Formula  Symmetry  Method  Remark  Result
NiPtGa₂  C2/m  r2SCAN meta-GGA  -  Ni 3d PDOS at E_F (states/eV/Ni atom) 0.54; Pt 5d PDOS at E_F (states/eV/Pt atom) 0.31; Ga 4s PDOS at E_F (states/eV/Ga atom) 0.047; Ga 4p PDOS at E_F (states/eV/Ga atom) 0.28
Sc₂NiAl₃  P6₃/mmc  r2SCAN meta-GGA  -  reflectance at 450 nm 49 %; reflectance at 550 nm 55 %; reflectance at 633 nm 55 %; reflectance at 650 nm 54 %
D019 YAl₃  -  r2SCAN meta-GGA  -  reflectance at 450 nm 63 %; reflectance at 550 nm 60 %; reflectance at 633 nm 57 %; reflectance at 650 nm 57 %
LaMnAgGe2  I-4m2  r2SCAN meta-GGA  -  real permittivity ε′ at 633 nm 6.3; imaginary part of the relative permittivity at 633 nm 17
NaCu4S4  P-3m1  r2SCAN meta-GGA  metallic, and in good metals electrons carry most of the heat  electronic contribution to the thermal conductivity at 300 K (Wiedemann–Franz law) 26 W/(m·K); Pugh's ductility index (B/G) 2.83; compressional wave velocity 4.67 km/s; shear-wave speed c_s 2.29 km/s; mean sound velocity v_m 2.57 km/s; Debye temperature θ_D 299 K; minimum lattice thermal conductivity 0.78 W/(m·K)
HfZrCS  P6₃mc  r2SCAN meta-GGA  -  K_0 178 GPa
Er5Co2Te2  Cmcm  r2SCAN meta-GGA  -  (ρλ)_max (worst transport axis) 47.2 ×10⁻¹⁶ Ω m²; degree of transport spin polarisation 37 %
SrAuAs  P63/mmc  r2SCAN meta-GGA  -  Fermi-level density of states g(E_F) in the presence of SOC 0.03 per eV per atom
KYb(CO₃)₂  C2/c  r2SCAN meta-GGA  -  magnetic moment 0.10 μB/atom
Y₃In₅  Cmmm  r2SCAN meta-GGA  -  Bader partial charge averaged over Y sites 1.41 e; Bader partial charge averaged over In sites -0.85 e
chalcopyrite TlCuSe₂  -  HSE06 hybrid DFT  -  computed band gap E_g 0.00 eV
Sr₆Bi₃As  P2₁/c  r2SCAN+rVV10 shifted to the HSE06 gap  -  n (λ = 589 nm, E at 6° to a) 3.55; b-axis refractive index at 589 nm 3.70; RI at 589 nm (close to the ab-plane normal) 3.83
Cs₂Pb₂Te₂Se  C2/m  r2SCAN+rVV10  -  Te-site V_zz -18.2 ×10²¹ V/m²; Te quadrupolar asymmetry parameter η_Q 0.47; Se-site V_zz 26.9 ×10²¹ V/m²; Se quadrupolar asymmetry parameter η_Q 0.16
TiRuSn  Pnma  r2SCAN meta-GGA  -  Ti magnetic moment 0.34 μB; Ru magnetic moment -0.03 μB
Rb₂KPuF₆  P2₁/c  r2SCAN+U  -  magnetic moment 0.50 μB/atom
Rb₃SrCd₂Br₉  P3̄m1  r2SCAN+rVV10 shifted to the HSE06 gap  -  direct-transition absorption onset at α = 1 × 10⁴ cm⁻¹ 3.82 eV; computed onset energy in excess of the band gap E_g 0.41 eV; direct-transition absorption onset at α = 10 × 10⁴ cm⁻¹ 4.82 eV; α_dir(589 nm) 0.00 per μm; theoretical maximum power conversion efficiency of a 0.5 μm thick solar cell from direct absorption 0.3 %
Na₃LiNp₂O₆  P1̄  r2SCAN meta-GGA  -  nearest-neighbour Li–O distance 2.21 Å; nearest-neighbour Np–O distance 2.23 Å; nearest-neighbour Na–O distance 2.37 Å
V₂Ru₃Rh₃  Pmmm  r2SCAN meta-GGA  -  interband contribution to ε_2 at 0.5 eV 93; interband contribution to ε_2 at 0.75 eV 60; interband contribution to ε_2 at 1 eV 68; interband contribution to ε_2 at 1.25 eV 65; interband contribution to ε_2 at 1.5 eV 55; interband contribution to ε_2 at 2 eV 57
TaFe₄Al  F4̄3m  r2SCAN meta-GGA  -  Bader volume averaged over Ta sites 15.5 Å3; Bader volume averaged over Fe sites 13.0 Å3; Bader volume averaged over Al sites 9.6 Å3
Li₅CrBr₈  Cmmm  r2SCAN+U  -  CBM effective mass 3.20 m_e
CsCd2Cl5  Cmcm  r2SCAN+rVV10  -  CBM effective mass 0.48 m_e
Zr2NiAs  Amm2  r2SCAN meta-GGA  -  Bader volume averaged over Zr sites 15.4 Å3; Bader volume averaged over Ni sites 17.9 Å3; Bader volume averaged over As sites 21.9 Å3
HgInF₆  P1̄  r2SCAN meta-GGA  -  nearest-neighbour In–F distance 2.00 Å; nearest-neighbour Hg–F distance 2.09 Å
Ge4SbTe5  Immm  r2SCAN+rVV10  -  V/N 27.0 Å3/atom